Relaxed structures from a DFT study of interstitial O near the interface of monoclinic HfO2(001) on amorphous SiO2

They can include metastable forms and reference structures, such as a clean host or a free molecule. Learned potentials proposed many of the starting structures, and made any amorphous part.

A periodic cell (Hf50O179Si39, charge -2), relaxed in r2SCAN:
268
Lattice="11.4649 0 0 0.1224 11.5557 0 0 0 26.6217" pbc="T T T"
O 3.436 11.279 0.049
O 0.878 4.016 0.131
O 2.868 8.643 0.114
O 10.523 1.863 0.151
O 8.269 6.296 0.196
O 6.219 4.113 0.315
O 1.196 6.747 0.251
O 2.839 2.227 0.584
O 0.589 9.319 0.594
O 7.465 0.122 0.733
Hf 5.679 11.327 0.752
O 5.358 6.936 0.934
Hf 9.98 9.061 0.967
Hf 3.414 6.736 1.058
Hf 0.815 2.242 1.272
Hf 7.875 4.509 1.318
Hf 9.126 0.807 1.438
Hf 4.829 3.2 1.393
O 9.9 4.413 1.351
Hf 6.957 7.767 1.514
Hf 2.448 10.109 1.547
Hf 11.52 5.493 1.584
O 1.217 0.303 1.784
O 8.137 2.531 1.825
O 3.61 4.821 1.762
O 5.926 9.571 1.798
O 10.492 7.246 1.88
O 5.522 1.426 2.394
O 10.181 10.682 2.417
O 0.968 3.742 2.628
O 3.329 8.375 2.577
O 7.835 6.079 2.68
O 8.618 8.684 2.681
O 4.004 10.969 2.676
O 10.835 1.74 2.772
O 1.795 6.304 2.78
O 6.301 4.025 2.861
O 3.623 2.85 3.318
O 1.354 9.778 3.319
O 8.238 0.557 3.386
O 6.018 7.554 3.496
O 10.701 5.324 3.634
Hf 0.246 0.004 3.654
Hf 7.173 2.28 3.672
Hf 2.656 4.603 3.686
Hf 9.536 6.971 3.731
Hf 4.957 9.278 3.655
Hf 4.031 1.025 4.013
Hf 1.836 7.933 4.109
Hf 8.716 10.264 4.08
Hf 10.896 3.378 4.157
Hf 6.369 5.671 4.207
O 1.984 0.794 4.398
O 6.703 10.062 4.425
O 8.878 3.156 4.451
O 4.348 5.426 4.477
O 11.262 7.785 4.458
O 5.902 1.286 5.061
O 10.594 10.549 5.068
O 1.368 3.622 5.152
O 8.286 5.926 5.22
O 3.719 8.222 5.151
O 11.183 1.458 5.343
O 4.407 10.69 5.301
O 6.625 3.762 5.415
O 2.063 6.086 5.409
O 8.972 8.382 5.372
O 3.64 1.988 5.95
O 1.431 8.928 5.963
O 8.321 11.226 5.977
O 10.545 4.231 6.095
O 5.992 6.567 6.104
Hf 1.629 1.739 6.265
Hf 3.953 6.361 6.348
Hf 10.904 8.645 6.304
Hf 6.311 10.961 6.26
Hf 8.515 4.058 6.351
Hf 9.936 0.409 6.692
Hf 5.349 2.736 6.708
Hf 3.169 9.652 6.703
Hf 0.809 5.045 6.768
Hf 7.745 7.34 6.793
O 2.154 11.427 7.023
O 8.936 2.19 7.091
O 4.366 4.515 7.123
O 6.716 9.102 7.078
O 11.287 6.826 7.164
O 6.247 1.04 7.672
O 1.694 3.346 7.739
O 10.922 10.273 7.653
O 8.616 5.642 7.826
O 4.041 7.958 7.769
O 0.131 1.299 7.949
O 4.811 10.532 7.918
O 7.048 3.633 8.012
O 2.469 5.932 8.034
O 9.378 8.205 8.027
O 2.066 9.316 8.515
O 8.894 0.099 8.552
O 4.331 2.443 8.57
O 11.227 4.738 8.675
O 6.715 7.047 8.719
Hf 1.125 11.112 8.848
Hf 7.94 1.868 8.887
Hf 5.7 8.811 8.915
Hf 3.345 4.21 8.951
Hf 10.262 6.521 9.04
Hf 4.744 0.598 9.267
Hf 9.419 9.831 9.339
Hf 0.2 2.897 9.357
Hf 7.135 5.206 9.434
Hf 2.534 7.567 9.419
O 2.739 0.266 9.656
O 7.42 9.576 9.696
O 5.118 4.907 9.849
O 9.664 2.476 9.852
O 0.557 7.154 9.881
O 11.296 10.129 10.209
O 6.624 0.84 10.258
O 2.057 3.173 10.312
O 4.457 7.737 10.391
O 0.486 0.997 10.54
O 7.363 3.299 10.543
O 8.994 5.418 10.454
O 5.162 10.236 10.502
O 2.842 5.605 10.628
O 9.712 7.946 10.702
O 4.35 1.606 11.08
O 2.142 8.86 11.101
O 8.993 10.955 11.148
O 11.283 3.855 11.278
Hf 2.344 1.206 11.505
O 6.727 6.105 11.52
Hf 9.248 3.635 11.591
Hf 4.727 5.932 11.605
Hf 7.084 10.467 11.58
Hf 0.146 8.286 11.67
Hf 6.158 2.202 11.782
Hf 10.774 11.544 11.814
Hf 3.879 9.473 11.883
Hf 1.587 4.585 12.009
Hf 8.438 7.021 12.307
O 7.539 8.749 12.322
O 3.049 11.15 12.363
O 5.019 3.848 12.487
O 1.48 6.913 12.562
O 11.037 9.852 12.715
O 9.652 1.657 12.81
O 2.547 2.88 12.836
O 7.222 0.673 12.887
O 4.035 7.732 13.001
O 0.695 0.668 13.149
O 7.62 3.086 13.055
O 9.396 4.921 13.117
O 10.495 7.085 13.117
O 5.484 10.496 13.091
O 3.308 5.408 13.259
Si 4.005 3.082 13.523
O 4.787 1.585 13.61
Si 8.256 1.717 13.649
Si 2.739 6.901 13.568
O 0.527 4.807 13.653
Si 10.639 5.62 13.902
Si 5.035 0.039 14.232
O 8.027 6.92 14.287
O 1.62 9.835 14.257
Si 0.824 11.285 14.451
O 3.85 3.487 15.037
O 2.339 7.416 15.059
O 3.934 11.022 15.088
O 10.791 11.004 15.072
O 8.184 1.705 15.28
O 6.128 0.259 15.396
O 10.494 5.535 15.513
Si 1.624 8.799 15.514
O 8.964 9.059 15.538
O 1.516 0.429 15.696
Si 8.135 7.649 15.695
O 11.536 8.602 15.892
Si 10.355 9.725 15.983
Si 6.864 1.414 16.231
O 6.67 7.956 16.291
Si 2.889 11.137 16.296
O 5.962 2.772 16.437
Si 4.557 3.611 16.464
O 4.664 5.208 16.698
O 2.407 9.622 16.689
O 8.809 6.783 16.922
Si 10.144 5.887 17.038
O 3.486 3.012 17.507
O 4.446 7.772 17.489
O 10.244 10.239 17.498
O 3.402 0.351 17.558
O 7.177 0.797 17.695
O 11.316 6.767 17.728
Si 5.97 8.339 17.68
Si 3.984 6.234 17.767
O 2.381 6.132 17.853
O 6.246 9.916 17.875
O 10.012 4.589 18.043
Si 3.056 1.721 18.362
O 1.479 1.728 18.685
Si 1.061 6.444 18.737
Si 6.999 11.09 18.701
O 6.483 7.619 19.05
Si 10.052 10.561 19.055
O 4.596 5.752 19.176
O 8.447 10.669 19.327
O 10.719 0.373 19.395
Si 10.641 4.362 19.552
O 0.588 5.169 19.621
O 3.972 1.775 19.673
O 1.328 7.713 19.683
Si 0.35 1.475 19.826
Si 5.889 6.375 19.909
O 10.742 9.395 19.948
O 5.95 11.434 19.879
O 10.963 2.837 19.957
O 7.046 5.245 19.985
Si 0.726 8.937 20.534
O 1.813 10.15 20.454
O 9.593 4.917 20.649
Si 4.817 0.847 20.686
O 1.147 1.02 21.182
Si 8.1 5.105 21.217
O 5.304 6.812 21.359
O 3.666 0.046 21.534
O 5.816 1.796 21.509
Si 2.188 11.272 21.586
O 5.093 4.244 22.014
O 7.967 6.539 21.987
O 7.644 3.772 22.069
O 0.563 8.515 22.087
Si 6.181 3.102 22.38
Si 4.988 5.772 22.568
O 1.741 10.646 23.023
O 3.534 5.944 23.184
Si 0.748 9.391 23.446
Si 7.461 6.883 23.522
O 6.125 5.981 23.703
O 6.036 2.578 23.906
O 10.779 9.937 23.901
O 7.09 8.362 24.061
O 10.158 0.812 24.346
O 8.739 6.329 24.288
O 1.56 4.98 24.39
O 11.226 3.137 24.527
O 8.293 10.558 24.47
O 3.54 1.436 24.593
Si 3.147 5.252 24.613
O 1.315 8.474 24.638
Si 9.825 10.868 24.808
Si 4.787 2.469 24.928
O 4.015 3.896 24.884
Si 7.26 9.536 25.217
Si 11.114 1.711 25.252
Si 0.351 4.45 25.287
O 10.63 5.466 25.644
O 5.919 10.3 25.642
O 1.148 1.129 25.655
Si 9.436 6.566 25.709
O 3.49 6.227 25.785
O 10.197 7.967 25.881
Si 2.784 1.091 25.999
Si 1.354 8.228 26.244
O 5.231 1.822 26.364
O 10.003 10.824 26.418
O 7.913 8.92 26.618

A periodic cell (Hf50O179Si39, net moment 2 μB), relaxed in r2SCAN:
268
Lattice="11.4649 0 0 0.1224 11.5557 0 0 0 26.6217" pbc="T T T"
O 3.435 11.338 0.044
O 10.496 1.91 0.139
O 0.618 4.122 0.115
O 2.925 8.68 0.103
O 8.066 8.982 0.085
O 1.2 6.791 0.24
O 6.092 4.139 0.323
O 7.965 6.454 0.302
O 2.807 2.303 0.537
O 0.587 9.316 0.467
O 7.456 0.261 0.634
O 9.676 5.103 0.551
Hf 5.697 11.358 0.694
O 5.383 6.991 0.892
Hf 3.469 6.753 1.02
Hf 10.048 9.121 1.049
Hf 0.799 2.252 1.24
Hf 7.666 4.522 1.303
Hf 9.12 0.841 1.41
Hf 4.706 3.154 1.4
Hf 0.151 5.597 1.604
Hf 6.919 7.852 1.634
Hf 2.445 10.128 1.55
O 1.21 0.324 1.77
O 8.293 2.692 1.825
O 3.583 4.857 1.764
O 5.948 9.661 1.837
O 10.581 7.339 1.931
O 5.492 1.426 2.371
O 10.154 10.713 2.405
O 0.929 3.776 2.58
O 3.308 8.367 2.575
O 7.785 6.092 2.686
O 8.644 8.676 2.735
O 3.942 10.96 2.712
O 10.837 1.754 2.757
O 1.728 6.293 2.798
O 6.26 4.013 2.859
O 8.175 0.57 3.301
O 3.56 2.838 3.268
O 10.409 5.159 3.291
O 1.267 9.747 3.251
O 5.966 7.574 3.503
Hf 0.247 0.02 3.666
Hf 7.172 2.305 3.696
Hf 2.646 4.61 3.71
Hf 9.507 6.976 3.746
Hf 4.915 9.318 3.702
Hf 4.02 1.032 4.032
Hf 1.818 7.95 4.132
Hf 8.689 10.307 4.109
Hf 10.889 3.361 4.177
Hf 6.349 5.678 4.244
O 1.978 0.77 4.406
O 6.689 10.05 4.45
O 8.88 3.067 4.511
O 4.336 5.409 4.482
O 11.262 7.603 4.53
O 5.9 1.317 5.044
O 10.581 10.562 5.046
O 1.347 3.635 5.122
O 8.277 5.942 5.212
O 3.696 8.246 5.153
O 11.188 1.472 5.343
O 4.406 10.717 5.317
O 6.635 3.786 5.411
O 2.074 6.091 5.412
O 8.98 8.399 5.384
O 3.632 2.026 5.916
O 1.403 8.985 5.912
O 8.31 11.293 5.943
O 10.534 4.364 5.996
O 5.98 6.59 6.095
Hf 1.63 1.738 6.292
Hf 10.889 8.628 6.336
Hf 6.304 10.963 6.296
Hf 8.514 4.062 6.379
Hf 3.944 6.363 6.383
Hf 9.937 0.419 6.716
Hf 5.347 2.747 6.727
Hf 3.151 9.658 6.733
Hf 0.808 5.064 6.797
Hf 7.741 7.348 6.821
O 2.171 11.444 7.036
O 8.999 2.232 7.136
O 4.382 4.528 7.133
O 6.735 9.121 7.093
O 11.338 6.859 7.223
O 10.914 10.275 7.643
O 6.243 1.045 7.664
O 1.685 3.35 7.719
O 8.612 5.645 7.823
O 4.034 7.961 7.769
O 4.807 10.526 7.923
O 0.134 1.29 7.95
O 7.046 3.626 8.011
O 2.474 5.923 8.042
O 9.382 8.197 8.032
O 8.87 0.089 8.53
O 4.311 2.434 8.548
O 2.037 9.299 8.498
O 11.196 4.718 8.643
O 6.706 7.043 8.71
Hf 7.944 1.873 8.913
Hf 5.696 8.811 8.943
Hf 1.122 11.111 8.874
Hf 3.352 4.21 8.979
Hf 10.262 6.521 9.077
Hf 4.737 0.598 9.287
Hf 0.192 2.894 9.376
Hf 9.414 9.831 9.358
Hf 7.132 5.207 9.46
Hf 2.528 7.564 9.454
O 2.738 0.251 9.664
O 7.419 9.558 9.709
O 9.667 2.446 9.875
O 5.12 4.892 9.861
O 0.564 7.112 9.919
O 11.295 10.13 10.205
O 6.622 0.842 10.258
O 2.055 3.175 10.302
O 8.999 5.405 10.448
O 4.461 7.736 10.393
O 0.489 0.993 10.541
O 7.368 3.296 10.548
O 5.164 10.236 10.51
O 2.856 5.605 10.64
O 9.72 7.941 10.707
O 4.346 1.619 11.07
O 2.146 8.854 11.103
O 8.996 10.958 11.138
O 11.286 3.859 11.271
Hf 2.341 1.204 11.524
O 6.733 6.101 11.517
Hf 9.249 3.623 11.611
Hf 4.73 5.919 11.638
Hf 7.089 10.461 11.599
Hf 0.149 8.268 11.701
Hf 6.159 2.195 11.8
Hf 10.777 11.544 11.829
Hf 3.89 9.466 11.903
Hf 1.586 4.589 12.031
Hf 8.442 7.016 12.341
O 7.549 8.746 12.335
O 3.062 11.145 12.357
O 5.026 3.847 12.5
O 1.493 6.901 12.578
O 11.029 9.844 12.71
O 9.662 1.657 12.81
O 2.555 2.881 12.834
O 7.237 0.667 12.886
O 4.044 7.709 13.002
O 0.721 0.664 13.137
O 7.628 3.075 13.06
O 9.395 4.92 13.117
O 10.505 7.073 13.13
O 5.494 10.494 13.091
O 3.31 5.394 13.28
Si 4.01 3.077 13.538
O 4.796 1.577 13.598
Si 2.747 6.891 13.595
Si 8.269 1.708 13.66
O 0.519 4.794 13.659
Si 10.633 5.605 13.925
Si 5.051 0.033 14.242
O 8.063 6.915 14.309
O 1.63 9.834 14.255
Si 0.855 11.297 14.456
O 3.849 3.456 15.054
O 2.343 7.419 15.074
O 3.951 11.003 15.082
O 10.812 11.029 15.051
O 8.21 1.691 15.285
O 6.148 0.259 15.395
O 10.479 5.489 15.529
Si 1.626 8.807 15.524
O 8.971 9.096 15.498
O 1.551 0.437 15.692
Si 8.184 7.671 15.708
O 11.534 8.623 15.89
Si 10.359 9.755 15.965
Si 6.888 1.409 16.239
O 6.713 7.932 16.303
Si 2.917 11.136 16.301
O 5.992 2.768 16.424
Si 4.587 3.603 16.469
O 4.713 5.202 16.67
O 2.418 9.626 16.694
O 8.911 6.861 16.941
Si 10.201 5.898 17.059
O 3.448 0.355 17.547
O 3.535 3.018 17.536
O 4.51 7.755 17.536
O 10.233 10.277 17.473
O 7.198 0.8 17.704
O 11.451 6.72 17.677
Si 6.029 8.338 17.694
Si 4.089 6.203 17.793
O 2.496 6.08 17.935
O 6.292 9.918 17.853
O 10.022 4.641 18.109
Si 3.092 1.716 18.366
O 1.513 1.705 18.677
Si 1.145 6.411 18.749
Si 7.028 11.084 18.701
Si 10.07 10.56 19.04
O 6.581 7.644 19.066
O 4.788 5.69 19.155
O 8.471 10.671 19.339
O 10.754 0.353 19.405
Si 10.697 4.359 19.587
O 0.65 5.152 19.64
O 3.99 1.749 19.69
O 1.368 7.694 19.691
Si 0.384 1.46 19.818
O 11 2.821 19.943
Si 6.022 6.387 19.919
O 10.764 9.367 19.897
O 5.963 11.396 19.875
O 7.222 5.326 20.096
Si 0.738 8.923 20.505
O 1.828 10.135 20.453
Si 4.835 0.806 20.683
O 9.714 4.882 20.76
O 1.178 1.01 21.183
Si 8.228 5.046 21.335
O 5.384 6.805 21.357
O 3.69 0.011 21.546
O 5.842 1.74 21.517
Si 2.209 11.258 21.574
O 5.156 4.21 21.985
O 7.704 3.679 22.084
O 0.537 8.522 22.067
O 8.148 6.371 22.29
Si 6.225 3.049 22.36
Si 4.986 5.74 22.51
O 1.754 10.634 23.023
O 3.52 5.883 23.119
Si 0.778 9.37 23.42
O 6.001 5.957 23.745
Si 7.461 6.616 23.75
O 6.077 2.529 23.898
O 10.838 9.886 24.005
O 10.161 0.801 24.338
O 7.307 8.142 24.273
O 1.701 4.734 24.395
O 11.127 3.176 24.502
O 8.338 10.494 24.46
O 3.534 1.483 24.57
Si 3.223 5.218 24.579
O 1.367 8.412 24.587
O 8.366 5.715 24.724
Si 9.858 10.861 24.815
Si 4.826 2.467 24.903
O 4.151 3.928 24.926
O 10.816 5.767 25.057
Si 11.077 1.754 25.225
Si 0.334 4.507 25.159
Si 7.365 9.453 25.237
O 1.127 1.209 25.659
O 3.456 6.252 25.745
O 6.005 10.165 25.691
Si 9.411 6.163 25.878
O 9.852 7.796 25.947
Si 2.771 1.137 25.961
Si 1.451 8.245 26.184
O 5.218 1.814 26.359
O 10.011 10.847 26.434

A periodic cell (Hf50O179Si39, charge -1, net moment 1 μB), relaxed in r2SCAN:
268
Lattice="11.4649 0 0 0.1224 11.5557 0 0 0 26.6217" pbc="T T T"
O 0.655 4.059 0.006
O 7.991 8.738 0.048
O 10.495 1.857 0.147
O 2.707 8.618 0.1
O 3.414 11.306 0.054
O 6.234 4.178 0.304
O 1.121 6.725 0.254
O 2.795 2.281 0.495
O 7.449 0.189 0.71
O 9.685 4.955 0.651
O 0.532 9.378 0.655
O 5.287 7.086 0.787
Hf 5.659 11.394 0.755
Hf 3.337 6.778 0.982
Hf 9.94 9.073 1.03
Hf 0.803 2.254 1.222
Hf 7.87 4.462 1.272
Hf 9.123 0.795 1.436
Hf 4.795 3.236 1.377
Hf 11.397 5.521 1.471
Hf 2.388 10.097 1.523
Hf 6.771 7.919 1.625
O 1.19 0.334 1.78
O 3.624 4.878 1.759
O 8.263 2.62 1.874
O 10.48 7.321 1.919
O 5.894 9.697 1.902
O 5.494 1.463 2.386
O 10.13 10.681 2.414
O 0.862 3.799 2.531
O 7.736 6.158 2.461
O 3.288 8.403 2.572
O 8.56 8.7 2.732
O 3.915 10.997 2.72
O 10.813 1.751 2.76
O 1.724 6.314 2.77
O 6.27 4.009 2.856
O 3.517 2.846 3.219
O 8.163 0.553 3.346
O 10.355 5.166 3.338
O 1.276 9.769 3.307
O 5.892 7.57 3.496
Hf 2.599 4.635 3.647
Hf 0.22 0.012 3.659
Hf 7.134 2.287 3.706
Hf 9.462 6.984 3.704
Hf 4.839 9.347 3.726
Hf 3.972 1.066 4.009
Hf 1.774 7.932 4.102
Hf 8.651 10.291 4.115
Hf 10.857 3.364 4.156
Hf 6.297 5.679 4.167
O 1.941 0.792 4.412
O 8.849 3.063 4.513
O 4.3 5.388 4.481
O 11.207 7.633 4.503
O 6.642 10.037 4.475
O 5.853 1.3 5.056
O 1.306 3.635 5.098
O 8.203 5.928 5.125
O 10.542 10.553 5.059
O 3.651 8.236 5.156
O 4.35 10.717 5.335
O 11.149 1.466 5.351
O 6.59 3.771 5.406
O 2.033 6.086 5.404
O 8.932 8.383 5.384
O 3.592 2.046 5.913
O 1.364 8.95 5.938
O 10.496 4.351 6.003
O 8.27 11.274 5.971
O 5.942 6.581 6.065
Hf 1.591 1.742 6.279
Hf 8.475 4.056 6.349
Hf 10.849 8.627 6.323
Hf 6.26 10.963 6.295
Hf 3.91 6.357 6.36
Hf 9.902 0.413 6.708
Hf 5.309 2.747 6.719
Hf 3.102 9.649 6.727
Hf 0.772 5.06 6.774
Hf 7.688 7.341 6.784
O 2.128 11.444 7.038
O 8.951 2.227 7.129
O 4.353 4.531 7.143
O 6.694 9.113 7.099
O 11.289 6.846 7.205
O 10.881 10.273 7.65
O 6.208 1.05 7.673
O 1.654 3.355 7.719
O 8.574 5.654 7.783
O 3.999 7.956 7.769
O 4.773 10.527 7.931
O 0.097 1.296 7.958
O 7.015 3.631 8.009
O 2.436 5.926 8.035
O 9.344 8.197 8.034
O 8.843 0.091 8.543
O 2.013 9.307 8.514
O 4.277 2.434 8.559
O 11.165 4.718 8.642
O 6.666 7.035 8.698
Hf 7.912 1.873 8.904
Hf 5.664 8.808 8.934
Hf 1.09 11.117 8.871
Hf 3.317 4.213 8.967
Hf 10.229 6.519 9.055
Hf 4.706 0.597 9.286
Hf 9.384 9.83 9.349
Hf 0.164 2.897 9.371
Hf 7.104 5.205 9.435
Hf 2.497 7.561 9.439
O 2.707 0.255 9.674
O 7.391 9.545 9.718
O 9.638 2.454 9.87
O 5.095 4.897 9.859
O 0.526 7.126 9.9
O 11.264 10.126 10.208
O 6.595 0.835 10.26
O 2.028 3.17 10.315
O 8.965 5.394 10.423
O 4.428 7.731 10.396
O 7.335 3.294 10.546
O 5.134 10.23 10.51
O 0.461 0.993 10.55
O 2.823 5.601 10.629
O 9.687 7.926 10.726
O 4.324 1.606 11.088
O 2.113 8.852 11.106
O 8.971 10.949 11.146
O 11.258 3.867 11.271
Hf 2.316 1.209 11.532
O 6.714 6.114 11.532
Hf 9.22 3.631 11.596
Hf 4.71 5.925 11.618
Hf 7.062 10.456 11.595
Hf 0.119 8.262 11.693
Hf 6.137 2.192 11.795
Hf 10.754 11.534 11.828
Hf 3.852 9.47 11.897
Hf 1.565 4.585 12.026
Hf 8.422 7.027 12.359
O 7.526 8.751 12.365
O 3.03 11.148 12.369
O 5.011 3.847 12.48
O 1.465 6.884 12.554
O 11.011 9.837 12.716
O 9.644 1.654 12.796
O 7.212 0.663 12.884
O 2.546 2.886 12.865
O 4.004 7.732 13.016
O 0.698 0.665 13.148
O 7.611 3.071 13.061
O 9.369 4.928 13.113
O 5.466 10.502 13.083
O 10.494 7.073 13.154
O 3.294 5.403 13.26
Si 4.01 3.099 13.545
O 4.776 1.588 13.634
Si 8.255 1.7 13.646
Si 2.712 6.891 13.579
O 0.499 4.788 13.661
Si 10.611 5.595 13.933
Si 5.034 0.031 14.244
O 1.598 9.822 14.262
O 8.095 6.941 14.353
Si 0.836 11.291 14.459
O 3.945 3.572 15.045
O 2.276 7.391 15.063
O 3.938 10.988 15.085
O 10.789 11.044 15.052
O 8.214 1.657 15.272
O 6.14 0.225 15.397
O 10.456 5.44 15.542
Si 1.583 8.786 15.523
O 8.925 9.152 15.558
O 1.539 0.406 15.709
Si 8.223 7.68 15.759
O 11.489 8.637 15.907
Si 10.335 9.792 15.99
Si 6.906 1.36 16.235
Si 2.904 11.093 16.304
O 6.018 2.717 16.444
O 6.758 7.819 16.41
Si 4.635 3.579 16.491
O 2.409 9.579 16.687
O 4.827 5.141 16.844
O 9.042 6.934 16.977
Si 10.28 5.906 17.073
O 3.529 2.942 17.47
O 10.26 10.341 17.493
O 3.439 0.285 17.565
O 0.147 6.656 17.608
O 7.241 0.75 17.694
O 4.577 7.704 17.669
Si 6.101 8.278 17.796
O 6.375 9.86 17.88
Si 4.192 6.147 17.951
O 2.604 5.991 18.063
O 10.055 4.712 18.19
Si 3.109 1.669 18.352
O 1.536 1.688 18.681
Si 7.075 11.055 18.715
Si 1.226 6.414 18.778
Si 10.109 10.587 19.069
O 6.656 7.634 19.195
O 4.881 5.69 19.338
O 8.511 10.674 19.382
O 10.768 0.387 19.456
O 1.437 7.753 19.64
O 4.038 1.738 19.654
Si 10.741 4.405 19.66
O 0.673 5.227 19.725
Si 0.42 1.483 19.841
O 11.063 2.859 19.948
O 10.826 9.387 19.891
O 5.977 11.362 19.855
Si 6.13 6.385 20.086
O 7.341 5.338 20.254
O 1.878 10.201 20.426
Si 0.814 8.966 20.489
Si 4.876 0.8 20.663
O 9.795 4.867 20.887
O 1.225 1.056 21.201
O 5.916 1.719 21.466
Si 8.317 4.972 21.495
O 3.733 0.042 21.551
O 5.559 6.776 21.559
Si 2.251 11.296 21.583
O 0.658 8.561 22.044
O 7.809 3.556 22.148
O 5.283 4.163 22.059
Si 6.311 2.959 22.4
O 8.238 6.193 22.574
Si 5.131 5.664 22.667
O 1.797 10.674 23.021
O 3.637 5.819 23.187
Si 0.8 9.416 23.413
O 9.834 7.719 23.491
O 6.123 2.368 23.902
O 6.134 5.763 23.94
O 10.847 9.998 23.909
Si 7.465 6.665 23.96
O 6.975 8.182 24.231
O 1.831 4.415 24.29
O 10.017 0.79 24.378
O 11.117 3.058 24.435
O 8.292 10.362 24.481
O 3.568 1.421 24.592
Si 3.267 5.076 24.593
O 1.321 8.49 24.617
O 11.032 5.643 24.685
Si 9.79 10.816 24.806
Si 4.877 2.372 24.922
Si 10.004 6.845 24.882
O 4.284 3.861 24.953
Si 0.428 4.346 25.039
Si 11.037 1.675 25.225
O 8.493 6.262 25.163
Si 7.258 9.395 25.288
O 1.102 1.122 25.613
O 3.348 6.1 25.77
O 5.963 10.2 25.77
O 10.566 7.937 25.928
Si 2.74 1.093 25.955
Si 1.125 8.229 26.225
O 5.275 1.799 26.397
O 9.947 10.792 26.422
